Computed values

According to RPBE//r²SCAN+rVV10, the reaction Ru(EtCp)2 → Ru(EtCp)* + EtCp* (Ru(EtCp)2 = bis(ethylcyclopentadienyl)ruthenium) on bare Ru(10-10) slab (simulation cell cross-section 0.92 nm²) (remark: r2SCAN+rVV10 missed its lab check on barriers; a higher saddle may lie on the way; crowded by its periodic images; its electronic state is in doubt; r2SCAN+rVV10's magnetism here may be an artefact; the adsorbed molecule has a nearly broken bond; the saddle may be that of another motion) has a surface reaction barrier starting from the adsorbed state of 0.48 eV. According to rev-vdW-DF2//r²SCAN+rVV10, the reaction C6H11O* + H* → C6H12O at a full inhibitor layer of 3-hexyne (bound by hexyne + H* → C6H11*; 3.1 per nm²) on TiN(111) covered by a complete O layer continuing the N sublattice, with H on one third of the O atoms (simulation cell cross-section 1.62 nm²) (remark: r2SCAN+rVV10 missed its lab check on layers' densities and losses) has an activation energy E_a of 1.68 eV, a reaction energy excluding product desorption of 1.52 eV, a reaction energy with products at infinite separation of 2.31 eV and a desorption energy E_des of the gas-phase product of 0.79 eV. At the optB88-vdW//r²SCAN+rVV10 level, the reaction Si-H* + Ru(PhEt)(Et-chd) → Si-Ru(PhEt)(Et-chd·H)* (Ru(PhEt)(Et-chd) = (1-ethyl-1,4-cyclohexadiene)(ethylbenzene)ruthenium) on (101) surface of α-cristobalite SiO₂ with 4.9 Si–H bonds per nm² (simulation cell cross-section 1.63 nm²) (remark: r2SCAN+rVV10 missed its lab check on barriers; a lower path may exist) shows a surface reaction barrier starting from the adsorbed state of 1.58 eV and a TS energy relative to separated reactants of 0.67 eV. At the rev-vdW-DF2//r²SCAN+rVV10 level, the reaction Ru(C5H5)(CO)2* + H2 → RuH(CO)2* + CpH on amorphous WO3 with 4.1 OH per nm² (a model of tungsten's native oxide), carrying the product of O-H* + RuCpEt(CO)2 → O-Ru(C5H5)(CO)2* + C2H6 (simulation cell cross-section 1.46 nm²) (remark: not checked against measurements; a lower path may exist; one patch of a glass that a learned potential made; the precursor's own reaction is doubtful) shows a surface reaction barrier starting from the adsorbed state of 1.85 eV and a TS energy relative to separated reactants of 1.75 eV. At the optB88-vdW//r²SCAN+rVV10 level, the reaction Si-H* + MoO2(acac)2 → Si-(MoO2(acac)2·H)* (MoO2(acac)2 = bis(acetylacetonato)dioxomolybdenum) on Si(100)-2×1:H, with a single H on every dimer atom (simulation cell cross-section 2.36 nm²) (remark: r2SCAN+rVV10 missed its lab check on barriers; a spin crossing wasn't calculated; the path was followed in a higher electronic state) shows a surface reaction barrier starting from the adsorbed state of 1.02 eV and a TS energy relative to separated reactants of 0.01 eV. According to HSE06-D3(BJ)//r²SCAN+rVV10, the reaction Mo(C6H6)2 → Mo(C6H6)* + C6H6 on amorphous TiO2 with 4.1 OH per nm² (1.46 nm² cell) (remark: r2SCAN+rVV10 missed its lab check on barriers; a lower path may exist; a spin crossing wasn't calculated; an electron probably moves on adsorption; one patch of a glass that a learned potential made; the adsorbed molecule is an ion; the saddle covers only part of the step; the saddle may be that of another motion) has a surface reaction barrier starting from the adsorbed state of 0.87 eV. According to optB88-vdW//r²SCAN+rVV10, the reaction Ge-H* + MoOCl4 → Ge-Cl* + MoHOCl3 on Ge(100)-2×1:H, with a single H on every dimer atom (simulation cell cross-section 1.28 nm²) (remark: r2SCAN+rVV10 missed its lab check on barriers; an electron probably moves on adsorption) has a surface reaction barrier starting from the adsorbed state of 0.80 eV. At the r²SCAN+rVV10 level, the reaction Mn(EtCp)2 → Mn(EtCp)* + EtCp* (Mn(EtCp)2 = bis(ethylcyclopentadienyl)manganese) on bare Cu(111) slab (simulation cell cross-section 0.88 nm²) (remark: this method missed its lab check on barriers; crowded by its periodic images; includes a change of spin, on which the methods differ by about 1 eV) shows a surface reaction barrier starting from the adsorbed state of 0.17 eV. At the rev-vdW-DF2//r²SCAN+rVV10 level, the reaction MoCp2H2 → MoH(C5H5)2* + H* (MoCp2H2 = bis(cyclopentadienyl)dihydridomolybdenum) at a full inhibitor layer of acetic acid (bound by AcOH → C2H3O* + O* + ½ H2; 3.9 per nm²) on bare Mo(110) slab (simulation cell cross-section 1.54 nm²) (remark: not checked against measurements; a higher saddle may lie on the way; a spectator ligand has slipped on or left its metal) shows a surface reaction barrier starting from the adsorbed state of 0.88 eV. According to optB88-vdW//r²SCAN+rVV10, the reaction Hacac → C5H8O2* (in which its C bonds to the surface's N; Hacac = acetylacetone (enol)) on bare cubic TaN(100), distorted (1.54 nm² cell) (remark: r2SCAN+rVV10 missed its lab check on barriers; a structure isn't fully relaxed; its electronic state is in doubt; the ideal slab's distortion is peculiar to this cell) has a surface reaction barrier starting from the adsorbed state of 1.77 eV and a TS energy relative to separated reactants of -1.39 eV. According to optB88-vdW//r²SCAN+rVV10, the reaction WF5* + H2 → WHF4* + HF on model native oxide of copper, Cu₂O(100) with 5.6 bridging OH per nm², holding the surface product of O-H* + WF₆ → O-WF₅* + HF (simulation cell cross-section 1.43 nm²) (remark: not checked against measurements; the path was followed in a higher electronic state) has a surface reaction barrier starting from the adsorbed state of 1.66 eV, a TS energy relative to separated reactants of 1.56 eV, a reaction energy before product desorption, relative to the separated reactants of 1.22 eV and a desorption energy E_des of the gas-phase product of 0.48 eV. At the ωB97M-V//r²SCAN+rVV10 level, the reaction HfCl4 → HfCl4 (which only trades Cl with the surface, and is left with no bond to it) on β-Si₃N₄(0001) with Cl and NH coverages of 6.0 and 6.0 nm⁻² (simulation cell cross-section 1.50 nm²) (remark: r2SCAN+rVV10 missed its lab check on barriers) shows a surface reaction barrier starting from the adsorbed state of 1.70 eV and a TS energy relative to separated reactants of 1.31 eV.